Formula	Case	Functional	Remark	Result
InGaZnO4 in the amorphous state	O atom (bonded to 1 In and 3 Ga at 1.87 to 2.21 Å), undefected host, quenched structure no. 4	r²SCAN	such values missed their lab check; a learned potential made the glass	C_Q(¹⁷O) 2.05 MHz; EFG tensor asymmetry 0.28
α-cristobalite SiO2(101) with 4.9 single silanols per nm²	reaction O-InMe2* + NH2 → O-InMe(CH2)* + NH3 (hydrogen abstraction by a radical; following O-H* + InMe3 → O-InMe2* + CH4; the grafted In is bonded to one O and one OH of the surface), 1.63 nm² cell	r²SCAN+rVV10	no other adsorption site was searched	change in zero-point energy upon adsorption, before any reaction 0.06 eV